First-principles data

We ran DFT-r2SCAN on SrZnO2 (R-3m) (+2% biaxial strain in the (10-10) plane) and found that its hole mass (harmonic mean over directions) is 1.406 m_e, its energy relative to the unstrained cell is 6.300 meV/atom and its mean in-plane stress, positive in tension is 2.760 GPa.